Simulation summary

hexagonal YPdAl(0001) slab, sites: 1
functional: RPA, on RPBE's structures
adsorption energy of H in the RPA: -1.02 eV

CsPd₅As₃(001) slab [Cmcm, #63], sites: 1
functional: RPA, on RPBE's structures
adsorption energy of H in the RPA: -0.23 eV
adsorption energy of O in the RPA: 0.14 eV
adsorption energy of H less that of O in the RPA: -0.37 eV

Ta₄MoC₄(001) slab [I4/m, #87], sites: 1
functional: RPA, on RPBE's structures
adsorption energy of H in the RPA: -0.43 eV

TiTaMo(201̄) slab [C2/m, #12], sites: 1
functional: RPA, on RPBE's structures
adsorption energy of H in the RPA: -0.94 eV
adsorption energy of N in the RPA: -2.87 eV
adsorption energy of H less that of N in the RPA: 1.93 eV

Ti8CN7 [Fm-3m], (100) surface, sites: 1
functional: RPA, on RPBE's structures
adsorption energy of H in the RPA: 0.37 eV
adsorption energy of N in the RPA: 0.17 eV
adsorption energy of H less that of N in the RPA: 0.20 eV

D022 TaGa₃(112) slab, sites: 1
functional: RPA, on RPBE's structures
adsorption energy of H in the RPA: -0.39 eV
adsorption energy of OH in the RPA: -0.86 eV
adsorption energy of H less that of OH in the RPA: 0.47 eV

La2InO2 [I4/mmm], (112) surface, sites: 1
functional: the study of adsorption in the RPA (on RPBE's orbitals and r²SCAN's structures)
adsorption energy of H in the RPA: -0.34 eV

SrYPd₂(001) slab [P4/mmm, #123]
functional: RPA, on RPBE's structures
adsorption energy of H in the RPA: -0.24 eV
adsorption energy of CO in the RPA: -0.48 eV
adsorption energy of H less that of CO in the RPA: 0.24 eV

YNi2P2 [I4/mmm], (116) surface, sites: 1
functional: RPA, on RPBE's structures
adsorption energy of H in the RPA: -0.25 eV

pentaniobium trisilicide (Nb₅Si₃) [I4/mcm, #140], (001) slab, sites: 1
functional: RPA, on RPBE's structures
adsorption energy of H in the RPA: -0.92 eV

Ti₂Nb₂C₃(0001) slab [R3̄m, #166], sites: 1
functional: RPA, on RPBE's structures
adsorption energy of H in the RPA: -1.25 eV

MgTaPd₆(001) slab [P4/mmm, #123]
functional: RPA, on RPBE's structures
adsorption energy of H in the RPA: -0.26 eV
adsorption energy of CO in the RPA: -1.01 eV
adsorption energy of H less that of CO in the RPA: 0.74 eV

MnPd₃Ge₂(0001) slab [P6̄2m, #189], sites: 1
functional: RPA, on RPBE's structures
adsorption energy of H in the RPA: 0.12 eV

LiZrPd₆(111) slab [Fm3̄m, #225], sites: 2
functional: RPA, on RPBE's structures
adsorption energy of H in the RPA: -0.77 eV
adsorption energy of CO in the RPA: -1.60 eV
adsorption energy of H less that of CO in the RPA: 0.83 eV

ScZr₃C₃O(102) slab [Amm2, #38], sites: 1
functional: RPA, on RPBE's structures
adsorption energy of H in the RPA: -0.22 eV

Ca₂Pd₃Au(0001) slab [R3̄m, #166]
functional: RPA, on RPBE's structures
adsorption energy of H in the RPA: -0.62 eV
adsorption energy of CO in the RPA: -1.61 eV
adsorption energy of H less that of CO in the RPA: 1.00 eV

LuCu₂Si₂(112) slab [I4/mmm, #139], sites: 1
functional: RPA, on RPBE's structures
adsorption energy of H in the RPA: -0.53 eV

cubic titanium(IV) carbide(100) slab, sites: 1
functional: RPA, on RPBE's structures
adsorption energy of H in the RPA: -0.37 eV

HfRhCu2 [I4/mmm], (112) surface
functional: RPA, on RPBE's structures
adsorption energy of H in the RPA: -0.55 eV

Rh3Pd [P4/mmm], (001) surface
functional: RPA, on RPBE's structures
adsorption energy of H in the RPA: -0.46 eV
adsorption energy of CO in the RPA: -1.52 eV
adsorption energy of H less that of CO in the RPA: 1.06 eV

stannite Cu₂HgGeTe₄(001) slab [I4̄2m, #121], sites: 1
functional: RPA, on RPBE's structures
adsorption energy of H in the RPA: 1.40 eV

Pd₃S₈(101̄1) slab [R3̄, #148], sites: 1
functional: RPA, on RPBE's structures
remark: relaxed again to a volume 8% larger than its try's
adsorption energy of H in the RPA: -0.29 eV
adsorption energy of O in the RPA: 1.47 eV
adsorption energy of H less that of O in the RPA: -1.76 eV

Ta2V3Mn [R-3m], (02-21) surface, sites: 1
functional: RPA, on RPBE's structures
adsorption energy of H in the RPA: -1.17 eV

MAX-phase Zr₂InN(0001) slab, sites: 1
functional: RPA, on RPBE's structures
adsorption energy of H in the RPA: -1.39 eV

ZrIrAl(100) slab [Amm2, #38], sites: 1
functional: RPA, on RPBE's structures
adsorption energy of H in the RPA: -0.64 eV

Ti₂Pd₉Tl(001) slab [P4/mmm, #123]
functional: RPA, on RPBE's structures
adsorption energy of H in the RPA: -0.53 eV

WC-type ZrSe [P-6m2], (10-10) surface, sites: 1
functional: RPA, on RPBE's structures
adsorption energy of H in the RPA: -1.03 eV

γ-TiCu [P4/nmm], (001) surface, sites: 1
functional: RPA, on RPBE's structures
adsorption energy of H in the RPA: -0.47 eV
adsorption energy of S in the RPA: -2.48 eV
adsorption energy of H less that of S in the RPA: 2.01 eV

LiTaPd₆(001) slab [P4/mmm, #123]
functional: RPA, on RPBE's structures
adsorption energy of H in the RPA: -0.58 eV
adsorption energy of CO in the RPA: -1.29 eV
adsorption energy of H less that of CO in the RPA: 0.71 eV

YPt₅As(001) slab [P4/mmm, #123]
functional: RPA, on RPBE's structures
adsorption energy of H in the RPA: -0.36 eV
adsorption energy of CO in the RPA: -0.95 eV
adsorption energy of H less that of CO in the RPA: 0.59 eV

Ni₅Pt₂(311̄) slab [C2/m, #12]
functional: RPA, on RPBE's structures
adsorption energy of H in the RPA: -0.38 eV

chalcopyrite MgSnAs₂(110) slab, sites: 1
functional: the study of adsorption in the RPA (on RPBE's orbitals and r²SCAN+rVV10's structures)
adsorption energy of H in the RPA: 0.04 eV